Calculated properties

| Compound | Space group | System | Functional | Remark | Result |
|---|---|---|---|---|---|
| amorphous InGaZnO_x (In/Ga/Zn molar ratio 3/2/1) | - | O atom (bonded to 2 In and 1 Ga; 2.72 Å from the defect) at an O vacancy (charge +2; the missing O was bonded to 1 In and 2 Ga; nearest metals In at 2.3 Å, Ga at 2.3 Å, Ga at 2.4 Å, In at 2.9 Å and In at 3.4 Å) | r2SCAN | such values missed their lab check; a learned potential made the glass; includes a lasting rearrangement of the glass | oxygen-17 quadrupolar coupling C_Q 5.53 MHz; quadrupole asymmetry parameter η 0.34 |
| GaN | - | lithium-sulfur pair (Li_Ga–S_N), charge +1, spin 1, about Cs symmetry, nucleus: Li with 3 N at 1.88 to 2.13 Å, 1 S at 2.29 Å and 1 Ga at 2.69 Å, part of the defect, 2.12 Å from the atom with the most spin | r2SCAN on HSE06 geometries | rough, as it's sensitive to the k-mesh | isotropic hyperfine constant a(⁷Li) 4.11 MHz; axial component b of the ⁷Li hyperfine tensor (A∥ = A_iso + 2b) 1.81 MHz |
| the first transition state in the aqueous cleavage of the Si-Si bond of SiH(OH)-Si on an edge of a ten-atom cage cut from silicon and capped with H, as on a (100) face (a cluster model of silicon) by NH2O⁻ | - | 3 further explicit waters, etchant at 1 mol/L, associative path; at this point: Si-O forms and H transfer | ωB97M-V/SMD//B3LYP-D4 | - | Wiberg bond order between the central Si and the leaving Si 0.94; IAO partial charge of the central Si 0.78 e; IAO charge on the leaving Si 0.00 e; Wiberg bond index of the forming Si–O bond 0.13 |
| HfZrO4 | Pc, #7 | lanthanum-hydrogen pair (La_Hf–H_i), polar orthorhombic phase, Hf and Zr in alternate (001) planes, charge -1, spin 1/2, about C1 symmetry, nucleus: Zr with 7 O at 2.07 to 2.30 Å, with the most spin | PBEsol on HSE06 geometries | hardly checked against measurements for such a metal; this charge is never the stable one; the orbital term is left out, and may be large; the isotropic part lacks core polarization | ⁹¹Zr dipolar hyperfine term T (A∥ = a_iso + 2T) -14.7 MHz |
| SnS-type monolayer of Sn2SSe (Sn and S above, Sn and Se below) | - | relaxed from a polar start | r2SCAN+rVV10 | not checked against measurements | cation effective charge over the full polar displacement 4.5 e |
| MFM capacitor at 0 V (ferroelectric: tetragonal P4mm PbTiO3 (001), both electrodes: Cr (001)) | - | 16 cation planes thick, ending in TiO2 below and PbO above, bcc Cr strained to fit the film, abrupt single-domain model | PBEsol on r2SCAN+rVV10 geometries | not checked against measurements; an energy is sensitive to spin | areal energy difference ΔE/A (polarised up minus polarised down) 0.85 J m-2 |
| α-quartz SiO2 | P3221 | S on O's site next to a vacancy of Si, charge +1, spin 1/2, about C1 symmetry, nucleus: Si with 4 O at 1.59 to 1.64 Å, 2.99 Å from the atom with the most spin | HSE06 | this charge is never the stable one; the isotropic part lacks core polarization | A_iso(²⁹Si) 14.9 MHz; A_dip(²⁹Si) (A∥ = A_iso + 2A_dip) -1.54 MHz |
| F⁻/NH4⁺ attack on the Si–O bond of Si(NH2)2(OH)–OSiH3 (SiON cluster model) in water | - | 3 further explicit waters, etchant at 1 mol/L, its parts already together, associative path | ωB97M-V/SMD//B3LYP-D4 | this method missed its lab check; probably overstates the barrier, as another protonated group would leave first | Gibbs free energy barrier at 25 °C (largest rise from the reactants or any preceding minimum, including off-path minima) 73.4 kJ mol⁻¹; lg(k/s⁻¹) per bond from Eyring theory at 25 °C and c(preassociated etchant) = 1 mol/L -0.1 |